DFT results

r2SCAN with spin–orbit coupling predicts that NdZnPO [R-3m] has an intrinsic a-axis conductivity per unit relaxation time (σa/τ) at T = 900 K of 0.0023 ×10¹⁸ per Ω m s and a c-axis electrical conductivity per relaxation time σ/τ of the undoped material at 900 K of 0.00039 ×10¹⁸ per Ω m s. HSE06 with spin–orbit coupling gives Bi4SnS7 [P-3m1] a σ/τ at zero doping and T = 300 K of 0.00026 ×10¹⁸ per Ω m s, a σ/τ at zero doping and T = 600 K of 0.083 ×10¹⁸ per Ω m s and a σ/τ at zero doping and T = 900 K of 0.61 ×10¹⁸ per Ω m s. HSE06 with spin–orbit coupling gives Al2SbAs [I-42d] a σ/τ at zero doping and T = 900 K of 0.00024 ×10¹⁸ per Ω m s. r2SCAN with spin–orbit coupling predicts that PbIF [P4/nmm] has a σ/τ at zero doping and T = 900 K of 7.1e-05 ×10¹⁸ per Ω m s. r2SCAN with spin–orbit coupling gives ordered CdTe0.8Se0.2 [P3m1] (remark: The undoped crystal's own electrons and holes change the coefficient by 10 μV/K or more up to 10¹⁹ per cm³ at 900 K, and the second set's often at heavier doping and lower temperature too. Those values hang on the gap, and on giving electrons and holes the same relaxation time. r2SCAN usually makes a gap too narrow. HSE06 gives these bands a gap of 0.89 eV) a σ/τ at zero doping and T = 300 K of 1.4e-05 ×10¹⁸ per Ω m s, a σ/τ at zero doping and T = 600 K of 0.0079 ×10¹⁸ per Ω m s and a σ/τ at zero doping and T = 900 K of 0.083 ×10¹⁸ per Ω m s. HSE06 with spin–orbit coupling predicts that ZrRhP [Pnma] has an intrinsic a-axis conductivity per unit relaxation time (σa/τ) at room temperature of 16 ×10¹⁸ per Ω m s, an intrinsic a-axis conductivity per unit relaxation time (σa/τ) at T = 600 K of 20 ×10¹⁸ per Ω m s, an intrinsic a-axis conductivity per unit relaxation time (σa/τ) at T = 900 K of 27 ×10¹⁸ per Ω m s, an intrinsic electrical conductivity in the b direction divided by the relaxation time at room temperature of 15 ×10¹⁸ per Ω m s, an intrinsic electrical conductivity in the b direction divided by the relaxation time at 600 K of 21 ×10¹⁸ per Ω m s and an intrinsic electrical conductivity in the b direction divided by the relaxation time at 900 K of 31 ×10¹⁸ per Ω m s. r2SCAN with spin–orbit coupling predicts that Sc2HfS5 [Cmcm] has an intrinsic a-axis conductivity per unit relaxation time (σa/τ) at T = 900 K of 8.9e-05 ×10¹⁸ per Ω m s, an intrinsic electrical conductivity in the b direction divided by the relaxation time at 900 K of 0.00010 ×10¹⁸ per Ω m s and a c-axis electrical conductivity per relaxation time σ/τ of the undoped material at 900 K of 0.00032 ×10¹⁸ per Ω m s. HSE06 with spin–orbit coupling gives BaLaAgTe2Se [Cmcm] a σ/τ at zero doping and T = 900 K of 0.00065 ×10¹⁸ per Ω m s.